Simulation summary

Q: What does LAK on r2SCAN geometries give for an O atom (bonded to 1 Ga and 2 Zn; 3.96 Å from the defect) at an O vacancy holding one H (charge +1; as H on metal; the missing O was bonded to 3 Ga; nearest metals Ga at 1.7 Å, Ga at 2.7 Å, Ga at 2.8 Å, Ga at 3.1 Å and Ga at 3.4 Å) in amorphous oxide of Ga and Zn in the atomic ratio 5:1 (remark: such values missed their lab check; a learned potential made the glass)?
A: The oxygen-17 quadrupolar coupling C_Q is 4.60 MHz.

Task: estimate the DFT (r2SCAN) result for monoclinic (P21/c) Hf0.5Zr0.5O2 with Y on 9.38% of the cation sites and V on 9.38% of the cation sites (stress-free, one quasi-random Hf13Zr13Y3V3O64 cell) (remark: not checked against measurements).
Answer: calculated energy band gap (counting any defect levels) 2.29 eV

Q: What does rev-vdW-DF2 give for SiHBr(a) → SiH(a) + Br(a) on the Mo(321) facet (remark: this method missed its lab check; no saddle, as the path falls straight to the products)?
A: The E_a along the proposed path (from the adsorbed reactant) is 0.12 eV.

Q: What does r2SCAN with half a core hole give for an O atom (neighbours Ga at 1.80 Å (which has 4 O), Ga at 1.86 Å (4 O), Ga at 2.27 Å (4 O); 2.59 Å from the defect) at an O vacancy (charge 0; the missing O was bonded to 2 In and 1 Ga; nearest metals Ga at 1.4 Å, In at 2.0 Å, In at 2.0 Å, Ga at 3.1 Å and Zn at 3.1 Å) in low-density amorphous InGaZnO4 (4.75 g/cm³) (remark: such values missed their lab check; a learned potential made the glass)?
A: The O K-edge absorption onset shift relative to the same atom without the defect is -1.51 eV and the O K-edge XANES centroid shift (same atom, with defect minus without) is -0.53 eV.

Q: What does DD-r2SCAN give for a N-on-O substitution in rhombohedral LaAlO3 (space group R-3c) (total magnetization (μB): 1 for q = +4, 0 for q = +3) (remark: it has rearranged away from the named sites)?
A: The transition level ε(4+/3+) measured from the VBM is 0.91 eV and the transition level ε(4+/3+) measured down from the CBM is 5.34 eV.

Q: What does DD-RSH-CAM give for a N interstitial in ordered Mg0.5Zn0.5Se (space group P-4m2) (ordered alloy) (remark: a lower state may be missing; a charge may not be stable; this method missed its lab check)?
A: The highest stable charge state is 2 e.

Task: estimate the r2SCAN+rVV10 on rescaled rev-vdW-DF2 geometries result for outward diffusive transport of F at the mixed Ni–Si termination of NiSi(111) (b shortest, c longest (b < a < c), F layer of 10.4 nm⁻², 8 per cell, least tightly bound atom from its most stable site at depth ≤ 2.15 Å to its most stable site on the surface, with the others still on the surface) (remark: not checked against measurements; metastable, as a structure with another adatom moved lies lower; the saddle leads to a state with another adatom moved).
Answer: overall activation energy (no ZPE) 0.26 eV

Task: estimate the DFT (PBEsol) result for Ni (space group Fm-3m) (in shear on (111) along [-1-12], other stresses relaxed) (remark: past the first instability in PBEsol).
Answer: strain perpendicular to the slip plane at a shear strain of 17.5% 2.7 %, strain perpendicular to the slip plane at a shear strain of 21% 3.9 %, strain perpendicular to the slip plane at a shear strain of 24.5% 5.1 %, strain perpendicular to the slip plane at a shear strain of 28% 6.4 % and strain perpendicular to the slip plane at a shear strain of 31.5% 7.8 %

Task: estimate the r2SCAN on HSE06 geometries result for W on Hf's site next to Y on Hf's site in monoclinic HfO2 (space group P21/c) (charge -1, spin 1, about C1 symmetry, nucleus: O with 1 W at 1.99 Å, 1 Hf at 2.03 Å and 1 Y at 2.29 Å, 1.99 Å from the atom with the most spin).
Answer: nuclear quadrupole coupling constant of ¹⁷O -2.62 MHz and Voronoi spin population of the atom 0.066 electrons

Task: estimate the hybrid DFT (HSE06) result for substitutional nitrogen (N_O) near the interface in an amorphous Al2O3-on-InGa3Zn2O8 stack, both layers amorphous (d = 1.8 Å from interface 1 into a-Al2O3, first shell 2 Al / 1 Ga) (remark: one site in one model; a metastable level; includes a wider rearrangement of the stack; this method missed its lab check).
Answer: defect level (+2/0) above E_V of a-InGa3Zn2O8 1.88 eV

Q: What does DFT (PBEsol) give for the band of the O-H stretch of hydrogen-bonded OH bonded to Si (the highest in wavenumber of 3 such; one mode per cell) at the reacting site after the step O-H* + SiMe3(OMe) → O-SiMe2(OMe)* + CH4 on amorphous SiO2 surface carrying 4.1 × 10¹⁴ OH/cm² (cell area 1.5 nm²) (remark: one small patch, and a learned potential made the glass; the product may have lower forms)?
A: The d_avg of the bonds involved in the stretching mode is 1.003 Å.

Q: What does r2SCAN ΔSCF on r2SCAN+rVV10 geometries give for a C atom (in CH3; bonded to 3 H, and to 3 W of the surface; one of 3 alike) of the adsorbed product of the step AlMe* → Al* + Me* (earlier: AlMe3 monomer dissociates at its bond to Me, then the fragment gives Me to the face) on bare W(110) (coverage 0.88 per nm²) (remark: not checked against measurements; the product may have lower forms)?
A: The C 1s CLS (reference: C bonded to 3 H and Al in TMAl gas, WF of the adsorbate-free surface added) is -0.10 eV, the initial-state part of the C 1s shift (relative to C bonded to 3 H and Al in gaseous AlMe3, after adding the adsorbate-free surface's work function) is 3.16 eV and the final-state (screening) part of the C 1s shift (relative to C bonded to 3 H and Al in gaseous AlMe3, after adding the adsorbate-free surface's work function) is -3.26 eV.

Task: estimate the PBE0-D3(BJ) on r2SCAN+rVV10 geometries result for the reaction Nb-O + HF → Nb-F + H-O of one molecule with one Nb-O bond in amorphous Nb2O5 (at one 2 Å bond picked as typical, with the attacked Nb bonded to 6 O, and the leaving O to 2 Nb at an angle of 163° to the bond) (remark: barely checked against measurements; a learned potential made the glass; other bonds change too; probably about 0.2 eV too low, to judge by coupled cluster on molecules; the search is unsure in glasses with a metal; includes the molecule's move from another atom, where it may react more easily; the attacked bond doesn't fully break).
Answer: barrier height from the molecule's lowest-energy configuration adjacent to the bond 1.18 eV

Task: estimate the LC-ωPBE-D3(BJ)/SMD//B3LYP-D4 result for Zr–O bond cleavage in Zr(OH)3-OZr(OH)3 (a cluster model of ZrO2) by HF2⁻ in aqueous solution (1 M etchant, 2 more waters treated explicitly, bond from the metal to the incoming group forms first) (remark: this method missed its lab check; includes the metal's uptake of water; the metal may hold too few waters; forms with a further bridge, which can be much lower, were left out).
Answer: ΔG(separated reactants → reactant complex) at 25 °C -26.0 kJ mol⁻¹, ΔG_TS1 relative to the sum of the isolated reactants (Zr–F bond making, T = 25 °C) -15.0 kJ mol⁻¹, free energy of intermediate 1 (bond not yet cleaved, new ligand other than water bound to the metal) at 25 °C with respect to the separated reactants -76.8 kJ mol⁻¹, Gibbs free energy of TS2 (Zr–F bond formation) relative to the separated reactants at 25 °C -65.1 kJ mol⁻¹, G_rel of intermediate 2 after coordination of a new non-water ligand to the metal and before bond cleavage (25 °C, reference: separated reactants) -130.6 kJ mol⁻¹ and G_rel of the 3rd TS (H transfer, T = 25 °C, zero at separated reactants) -76.8 kJ mol⁻¹

Q: What does r2SCAN on r2SCAN+rVV10 geometries give for the reaction Si-O + CH3OH → Si-OCH3 + H-O of one molecule with one Si-O bond in P-doped silica glass (PSG, atomic P/Si = 1/8, Si32P4O74 supercell) (at one Si–O–Si bridge of 126° chosen for a low-energy transition state and product, scissile bond 1.63 Å, 4 O around the attacked Si, 2 Si around the leaving O) (remark: not checked against measurements; the glass is a bond-switching model)?
A: The ΔE(free molecule + empty glass → pre-reaction complex) is -0.13 eV.

Task: estimate the DFT (PBEsol) result for the band of the Ge-N stretch of NH2 bonded to Ge (mixed with the wag of NH2 bonded to Ge; one mode per cell) at the reacting site after the step NH3(g) → NH2* + H* (at the two atoms of one dimer (bare Ge and bare Ge)) on H/Si(001)-(2×1) (fully covered apart from the reacting sites) (cell area 2.4 nm²) (remark: not checked against measurements; the product may have lower forms; rough, from few k-points).
Answer: sum of the two in-plane components of the infrared intensity per cell 61 km/mol

Q: What does DFT (r2SCAN) give for tellurium replacing germanium at the Shockley partial of 30° character in Ge (space group Fd-3m) (Burgers vector 1/6⟨112⟩, line along ⟨110⟩, glide plane (111), core structure: glide set, with its core atoms paired along the line, one defect per 16.1 Å of line) (remark: not checked against measurements)?
A: The (+2/+1) transition level above the bulk valence band maximum for the defect in bulk material is 0.32 eV.

Task: estimate the DFT (r2SCAN) result for an As-on-Zr substitution in monoclinic ZrO2 (space group P21/c) (total magnetization (μB): 1 for q = -2, 0 for q = -3) (remark: one charge is never the lowest (negative U); the same atoms are lower as another defect).
Answer: configuration-coordinate difference ΔQ between the q = -2 and q = -3 equilibrium geometries 3.11 amu^½ Å and max. atomic displacement, -2/-3 0.24 Å

Q: What does PBE0-D4//rev-vdW-DF2 give for the sublimation 1/2 In2(C2H6NO)2(Et)4(s) → InC6H16NO(g) (C2H6NO has SMILES NCC[O-]) (molecular crystal, space group P21/c, Z = 2 in the primitive cell, hypothetical structure based on the Al analogue) (remark: the same calculation in rev-vdW-DF2 missed its lab check on differences between like compounds)?
A: The E_sub (no ZPE or thermal corrections) is 133.0 kJ mol⁻¹ and the latent heat of sublimation at 298 K is 128.9 kJ mol⁻¹.

Task: estimate the HSE06 on r2SCAN geometries result for a Ga atom (bonded to 4 O; 3.66 Å from the defect) at an O vacancy holding one H (charge +1; as H on metal; the missing O was bonded to 1 In and 2 Ga; nearest metals Ga at 1.6 Å, Ga at 2.8 Å, In at 2.8 Å, In at 2.9 Å and Zn at 3.2 Å) in In-Ga-Zn oxide (amorphous, 1:2:1 metal atomic ratio) (remark: such values missed their lab check; a learned potential made the glass).
Answer: C_Q(⁷¹Ga) 15.4 MHz

Q: What does r2SCAN+rVV10//rev-vdW-DF2 give for the reaction AlCpI* → Al(Cp)* + I* on Al/Cu-terminated θ-CuAl2(101) (remark: the same calculation in rev-vdW-DF2 missed its lab check)?
A: The activation barrier relative to the adsorbed reactant is 0.22 eV.

Task: estimate the r2SCAN+rVV10 result for wurtzite Al0.75Sc0.25N with Mg on 2.08% of the cation sites and Zr on 2.08% of the cation sites (stress-free, one quasi-random Al34Sc12ZrMgN48 cell, uniform polarization reversal through the layered hexagonal structure).
Answer: transition-state volume per cation 21.67 Å3, c/a (TS) 1.292 and calculated energy band gap (at the transition state) 2.30 eV

Q: What does one-shot HSE06 on r2SCAN+rVV10 orbitals and geometries give for a polar o-phase (Pca21) Hf0.5Zr0.5O2 (010) film with 2 layers of metal ions and vacuum on both sides (polar axis along c, alternating Hf and Zr planes, clean surfaces) (remark: not checked against measurements; it may have no barrier to the lower form; only metastable)?
A: The surface formation energy (mean of both faces) is 1.66 J m⁻².

Q: What does optB88-vdW//rev-vdW-DF2 give for the reaction SiH* → H* + Si* on Si-terminated Mo3Si(110) precovered with 4.4 Cl per nm² (surface cell area 1.35 nm²) (remark: not checked against measurements)?
A: The reaction energy for separately adsorbed reactants and products is 0.26 eV.

Task: estimate the DD-PBE0 on HSE06 geometries result for a Zn-on-Ga substitution neighboring a Ca-on-Ga substitution in beta-Ga2O3 (space group C2/m) (q = -1, S = 1/2, 4-fold and 6-fold coordinated Ga sites with mean O–Ga distances of 1.84 and 2.00 Å, approximate C1 symmetry).
Answer: net unpaired spin on all calcium atoms combined 0.00 electrons, net unpaired spin on all gallium atoms combined -0.01 electrons, net unpaired spin on all oxygen atoms combined 1.01 electrons and net unpaired spin on all zinc atoms combined 0.01 electrons

Task: estimate the ωB97M-V/C-PCM//B3LYP-D4 result for the aqueous cleavage of the Si-Si bond of SiF3-SiH(SiH3)2 (a cluster model of silicon) by F⁻ (3 further explicit waters, etchant at 1 mol/L, associative path) (remark: this method missed its lab check; no saddle was found, so a constrained structure stands in for it).
Answer: ΔG_TS1 relative to the sum of the isolated reactants (Si–F bond making, T = 25 °C) 35.7 kJ mol⁻¹

Task: estimate the PBEsol on r2SCAN geometries result for Be on Ta's site in Ta (space group Im-3m) (remark: not checked against measurements).
Answer: dissolution energy of Be, referenced to bulk Be 1.08 eV

Task: estimate the rev-vdW-DF2 result for CH3N(CH3)CH2CHNCH adsorbed on Al-terminated NiAl(100).
Answer: q_Bader(ads) -2.64 e, Δφ on adsorption at 1.0 nm² per adsorbate -0.93 eV and harmonic ν_max of the adsorbate 3025 1/cm

Q: What does harmonic transition-state theory on optB88-vdW//rev-vdW-DF2 give for the surface reaction H2O2_ads → OOH_ads + H_ads on Rh(111) with 3.0 × 10¹⁴ cm⁻² of preadsorbed CH2CHCH2 (surface cell area 1.01 nm²) (remark: the same calculation in rev-vdW-DF2 missed its lab check on clean surfaces' barriers; may be too fast, as any rise to the separated fragments isn't counted; a reactant or product has no intact minimum)?
A: The log₁₀ of the forward rate constant k_f (s⁻¹) at 200 °C is 9.2, the log₁₀ of the forward rate constant k_f (s⁻¹) at 300 °C is 9.8 and the log₁₀ of the forward rate constant k_f (s⁻¹) at 400 °C is 10.2.

Q: What does DFT (r2SCAN) give for diffusion of F_i along the (011) twin interface in TiSi2 (Strukturbericht C54) (a shortest, c longest) (remark: not checked against measurements)?
A: The E_m along [100] is 1.32 eV and the E_m along [01-1] is 1.21 eV.

Q: What does LDA on r2SCAN+rVV10 geometries give for a shorted capacitor of polar (Pca21) Hf0.5Zr0.5O2 (001) on Ti-ended TiN(111) and under Au(111) (8 cation planes thick, ordered alloy, rock-salt TiN and fcc Au strained to fit the film, abrupt single-domain model, polarization counted from cubic fluorite, polarized away from the top interface) (remark: the same calculation in HSE06 missed its lab check; the film became distorted at an interface)?
A: The E_C − E_F at the interface that the polarisation points away from is 2.08 eV, the n-type SBH (polarization into the interface) is 0.25 eV, the hole Schottky barrier height with polarization pointing away from the interface is 1.93 eV and the hole barrier Φ_h at the interface with positive bound polarization charge is 3.76 eV.

Task: estimate the LAK on r2SCAN geometries result for an O atom (bonded to 1 Ga and 2 Zn; 3.25 Å from the defect) at an O vacancy holding two H (charge +2; as one H on metal and a hydroxyl; the missing O was bonded to 1 In and 2 Ga; nearest metals Ga at 1.9 Å, In at 1.9 Å, Ga at 3.1 Å, Ga at 3.2 Å and Ga at 3.6 Å) in In-Ga-Zn oxide (amorphous, 2:3:1 metal atomic ratio) (remark: such values missed their lab check; a learned potential made the glass; includes a lasting rearrangement of the glass).
Answer: oxygen-17 quadrupolar coupling C_Q 3.61 MHz